crystal; system; method; electron work function [eV]
FeSi-type BeAu(001) slab; 7.0-Å-thick slab; GGA-PBEsol; 4.94